Formula	Case	Theory	Remark	Result
clean Ru(0001)	reaction HfCp(NMe2)3 → C11H22HfN3* + H* (by C-H scission; HfCp(NMe2)3 = (cyclopentadienyl)tris(dimethylamido)hafnium) at a full inhibitor layer of aniline (bound by aniline → C6H6N* + ½ H2; 1.9 per nm²), at a gas pressure of 10 Pa, in a 1.57 nm² simulation cell	transition-state theory on rev-vdW-DF2//r2SCAN+rVV10	not checked against measurements; assumes that the H is carried off; with estimated vibrations	log10(r_net / s⁻¹) per site at 150 °C, competing reactions neglected -2.5; log10(r_net / s⁻¹) per site at 250 °C, competing reactions neglected -3.4; log10(r_net / s⁻¹) per site at 350 °C, competing reactions neglected -3.9
clean Cu(111)	reaction HfCp(NMe2)3 → Hf(C5H5)(NMe2)2* + NMe2* (HfCp(NMe2)3 = (cyclopentadienyl)tris(dimethylamido)hafnium) at a full inhibitor layer of methanesulfonic acid (bound by MeSO3H → CH3SO3* + ½ H2; 5.4 per nm²), less one molecule per cell,, at a gas pressure of 10 Pa, in a 1.48 nm² simulation cell	transition-state theory on r2SCAN+rVV10	not checked against measurements; an unconfirmed saddle; the inhibitors move aside, over an unknown barrier; the product can fall back, so it assumes a further step that takes 1 s; the reference layer relaxed to a lower form; with estimated vibrations	log10(r_net / s⁻¹) per site at 150 °C, competing reactions neglected -25.3; log10(r_net / s⁻¹) per site at 250 °C, competing reactions neglected -23.7; log10(r_net / s⁻¹) per site at 350 °C, competing reactions neglected -22.7
Cl-covered α-cristobalite SiO₂(101) (Cl coverage 4.9 nm⁻²)	reaction Ru(tmm)(CO)3 → Ru(tmm)(CO)2* + CO (Ru(tmm)(CO)3 = tricarbonyl(trimethylenemethane)ruthenium), at a gas pressure of 10 Pa, in a 1.63 nm² simulation cell	transition-state theory on r2SCAN+rVV10	this method missed its lab check on sticking probabilities	log10(r_net / s⁻¹) per site at 150 °C, competing reactions neglected -16.4; log10(r_net / s⁻¹) per site at 250 °C, competing reactions neglected -13.1; log10(r_net / s⁻¹) per site at 350 °C, competing reactions neglected -10.8; log10(r_net / s⁻¹) per site at 450 °C, competing reactions neglected -9.1
TiN(100) (clean surface)	reaction Ru(tmm)(CO)3 → Ru(tmm)(CO)2* + CO* (Ru(tmm)(CO)3 = tricarbonyl(trimethylenemethane)ruthenium) at a full inhibitor layer of butanal (bound by butanal → C4H7O* + ½ H2; 5.6 per nm²), less one molecule per cell,, at a gas pressure of 10 Pa, in a 1.78 nm² simulation cell	transition-state theory on rev-vdW-DF2//r2SCAN+rVV10	not checked against measurements; the product can fall back, so it assumes a further step that takes 1 s; with estimated vibrations	log10(r_net / s⁻¹) per site at 150 °C, competing reactions neglected -29.8; log10(r_net / s⁻¹) per site at 250 °C, competing reactions neglected -24.5; log10(r_net / s⁻¹) per site at 350 °C, competing reactions neglected -21.0
amorphous Si₃N₄, surface groups: 4.3 NH₂/nm² + 4.3 NH/nm²	reaction benzaldehyde → C7H6O* (in which the surface's Si-N bond parts), at a gas pressure of 10 Pa, in a 1.16 nm² simulation cell	transition-state theory on HSE06-D3(BJ)//r2SCAN+rVV10	r2SCAN+rVV10 missed its lab check on sticking probabilities; its edge-sharing tetrahedra may be unusually reactive; one patch of a glass that a learned potential made; the product can fall back, so it assumes a further step that takes 1 s; the slab has a lower form	log10(r_net / s⁻¹) per site at 150 °C, competing reactions neglected -7.0; log10(r_net / s⁻¹) per site at 250 °C, competing reactions neglected -6.0; log10(r_net / s⁻¹) per site at 350 °C, competing reactions neglected -5.5; log10(r_net / s⁻¹) per site at 450 °C, competing reactions neglected -6.2
hydroxylated m-ZrO₂(-111) surface (4.5 bridging OH/nm²)	reaction Ru(tmm)(CO)3 → Ru(tmm)(CO)2* + CO (Ru(tmm)(CO)3 = tricarbonyl(trimethylenemethane)ruthenium) at a full inhibitor layer of trimethoxy(propyl)silane (bound by Si(nPr)(OMe)3 + H* → SiC5H13O2* + CH4O; 2.3 per nm²), at a gas pressure of 10 Pa, in a 1.33 nm² simulation cell	transition-state theory on rev-vdW-DF2//r2SCAN+rVV10	not checked against measurements; from a constrained structure, not a true saddle; the final products' energy is unknown; with estimated vibrations	log10(r_net / s⁻¹) per site at 150 °C, competing reactions neglected -63.9; log10(r_net / s⁻¹) per site at 250 °C, competing reactions neglected -51.8; log10(r_net / s⁻¹) per site at 350 °C, competing reactions neglected -43.6
a-HfO₂ slab with 6.7 surface OH per nm²	reaction O-H* + MoCl5 → O-MoCl4* + HCl at a full inhibitor layer of butylphosphonic acid (bound by BuPO3H2 + OH* → PC4H10O3* + H2O; 3.3 per nm²), at a gas pressure of 10 Pa, in a 1.19 nm² simulation cell	transition-state theory on rev-vdW-DF2//r2SCAN+rVV10	not checked against measurements; a higher saddle may lie on the way; an unconfirmed saddle; one patch of a glass that a learned potential made; the separated products may be too high; with estimated vibrations	log10(r_net / s⁻¹) per site at 250 °C, competing reactions neglected -5.9; log10(r_net / s⁻¹) per site at 400 °C, competing reactions neglected -4.8; log10(r_net / s⁻¹) per site at 550 °C, competing reactions neglected -4.1
bare W(110)	reaction Mo(NtBu)2(NMe2)2 → Mo(NtBu)(NMe2)2* + NtBu* (Mo(NtBu)2(NMe2)2 = bis(tert-butylimido)bis(dimethylamido)molybdenum) at a full inhibitor layer of 3-hexyne (bound by hexyne → C6H9* + ½ H2; 3.4 per nm²), less one molecule per cell,, 1.48 nm² cell, gas at 10 Pa	transition-state theory on r2SCAN+rVV10	not checked against measurements; from a constrained structure, not a true saddle; the final products' energy is unknown; with estimated vibrations	log10(r_net / s⁻¹) per site at 150 °C, competing reactions neglected -55.7; log10(r_net / s⁻¹) per site at 250 °C, competing reactions neglected -46.3; log10(r_net / s⁻¹) per site at 350 °C, competing reactions neglected -39.9
a-Al₂O₃ slab with 7.2 surface OH per nm²	reaction C2H3O2* + H2O → AcOH + OH* at a full inhibitor layer of acetic acid (bound by AcOH + OH* → C2H3O2* + H2O; 5.4 per nm²), at a gas pressure of 10 Pa, in a 1.11 nm² simulation cell	transition-state theory on optB88-vdW//r2SCAN+rVV10	r2SCAN+rVV10 missed its lab check on layers' densities and losses; a higher saddle may lie on the way; one patch of a glass that a learned potential made; the loss may only thin the layer; the slab has a lower form; the top comes before the co-reactant splits; with estimated vibrations	log10(r_net / s⁻¹) per site at 150 °C, competing reactions neglected -6.6; log10(r_net / s⁻¹) per site at 250 °C, competing reactions neglected -4.4; log10(r_net / s⁻¹) per site at 350 °C, competing reactions neglected -3.5; log10(r_net / s⁻¹) per site at 450 °C, competing reactions neglected -2.9
amorphous-like RuO₂ layer on Ru(0001) with 3.8 surface OH per nm² (modelling Ru's native oxide)	reaction OH* + BuPO3H2 → O2P(OH)Bu* + H2O (BuPO3H2 = butylphosphonic acid), at a gas pressure of 10 Pa, in a 1.57 nm² simulation cell	transition-state theory on r2SCAN+rVV10	this method missed its lab check on sticking probabilities; a lower, reacted state exists; no saddle was found; one patch of a glass that a learned potential made; the path is probably at a poor site; with estimated vibrations	log10(r_net / s⁻¹) per site at 150 °C, competing reactions neglected -0.8; log10(r_net / s⁻¹) per site at 250 °C, competing reactions neglected 2.5; log10(r_net / s⁻¹) per site at 350 °C, competing reactions neglected 4.1; log10(r_net / s⁻¹) per site at 450 °C, competing reactions neglected 4.2
bare Mo(110)	reaction Hf(NMe2)4 → Hf(NMe2)3* + NMe2* (Hf(NMe2)4 = tetrakis(dimethylamido)hafnium) at a full inhibitor layer of butanethiol (bound by BuSH → C4H9S* + ½ H2; 5.9 per nm²), 1.54 nm² cell, gas at 10 Pa	transition-state theory on optB88-vdW//r2SCAN+rVV10	not checked against measurements; a surface atom is drawn up, over an unknown barrier; from a constrained structure, not a true saddle; the final products' energy is unknown; with estimated vibrations	log10(r_net / s⁻¹) per site at 150 °C, competing reactions neglected -83.5; log10(r_net / s⁻¹) per site at 250 °C, competing reactions neglected -68.7; log10(r_net / s⁻¹) per site at 350 °C, competing reactions neglected -58.7